{"formula": "gaseous GaCl3(thf)⁻", "case": "doublet, in loosely held pieces, anion of: trichloro(tetrahydrofuran)gallium", "xc": "ωB97X-D3(BJ)", "zero-point vibrational energy (ZPVE) [eV]": 3.323}
{"formula": "gaseous GaCl2(OH2)⁻", "case": "singlet, in loosely held pieces, anion of: aquadichlorogallium", "xc": "ωB97X-D3(BJ)", "zero-point vibrational energy (ZPVE) [eV]": 0.706, "lowest harmonic wavenumber ν̃_min [cm⁻¹]": 17, "highest normal-mode frequency (harmonic) [cm⁻¹]": 3805}
{"formula": "gaseous ZnMe(OEt)⁻", "case": "doublet, anion of: ethoxo(methyl)zinc", "xc": "ωB97X-D3(BJ)", "remark": "the ion is at best metastable", "zero-point vibrational energy (ZPVE) [eV]": 2.805}
{"formula": "gaseous IrMe(CO)2⁺", "case": "doublet, cation of: dicarbonyl(methyl)iridium", "xc": "ωB97X-D3(BJ)", "zero-point vibrational energy (ZPVE) [eV]": 1.460}
{"formula": "gaseous Ni(CO)2⁻", "case": "doublet, anion of: dicarbonylnickel", "xc": "ωB97X-D3(BJ)", "zero-point vibrational energy (ZPVE) [eV]": 0.397, "lowest harmonic wavenumber ν̃_min [cm⁻¹]": 46, "highest normal-mode frequency (harmonic) [cm⁻¹]": 1969}
{"formula": "gaseous Co(CO)(NO)(SMe2)", "case": "name: carbonyl(dimethyl sulfide)(nitrosyl)cobalt", "xc": "ωB97X-D3(BJ)", "zero-point vibrational energy (ZPVE) [eV]": 2.532}
{"formula": "gaseous HfCp2(OH)", "case": "name: bis(cyclopentadienyl)(hydroxo)hafnium", "xc": "ωB97X-D3(BJ)", "zero-point vibrational energy (ZPVE) [eV]": 4.958}
{"formula": "gaseous TiCpMe⁺", "case": "doublet, cation of: (cyclopentadienyl)(methyl)titanium", "xc": "ωB97X-D3(BJ)", "zero-point vibrational energy (ZPVE) [eV]": 3.222}
{"formula": "gaseous Ni(MeCp)(OH)", "case": "name: hydroxo(methylcyclopentadienyl)nickel", "xc": "ωB97X-D3(BJ)", "zero-point vibrational energy (ZPVE) [eV]": 3.401}
{"formula": "gaseous GeN⁻", "case": "singlet, anion of: germanium mononitride", "xc": "ωB97X-D3(BJ)", "zero-point vibrational energy (ZPVE) [eV]": 0.065, "vibrational wavenumber in the harmonic approximation [cm⁻¹]": 1043}
{"formula": "gaseous Al(MeCp)Me2⁻", "case": "doublet, rearranged, anion of: dimethyl(methylcyclopentadienyl)aluminium", "xc": "ωB97X-D3(BJ)", "remark": "the ion is at best metastable", "zero-point vibrational energy (ZPVE) [eV]": 4.927}
{"formula": "gaseous SiMe2(nPr)", "case": "name: dimethyl(propyl)silicon", "xc": "ωB97X-D3(BJ)", "zero-point vibrational energy (ZPVE) [eV]": 4.583}
{"formula": "gaseous HfI(NMe2)2⁻", "case": "singlet, anion of: bis(dimethylamido)iodohafnium", "xc": "ωB97X-D3(BJ)", "zero-point vibrational energy (ZPVE) [eV]": 4.419}
{"formula": "gaseous Ti(MeCp)Cl3⁻", "case": "doublet, anion of: trichloro(methylcyclopentadienyl)titanium", "xc": "ωB97X-D3(BJ)", "zero-point vibrational energy (ZPVE) [eV]": 3.158}
{"formula": "gaseous SnO⁻", "case": "doublet, anion of: tin monoxide", "xc": "ωB97X-D3(BJ)", "zero-point vibrational energy (ZPVE) [eV]": 0.048, "vibrational wavenumber in the harmonic approximation [cm⁻¹]": 773}
{"formula": "gaseous SiCl2(SMe)", "case": "name: dichloro(methanethiolato)silicon", "xc": "ωB97X-D3(BJ)", "zero-point vibrational energy (ZPVE) [eV]": 1.184, "lowest harmonic wavenumber ν̃_min [cm⁻¹]": 63, "highest normal-mode frequency (harmonic) [cm⁻¹]": 3186}